Q: What does DFT-r2SCAN give for TiMo8 [I4/mmm]?
A: The bulk modulus B$_{0}$ is 252 GPa.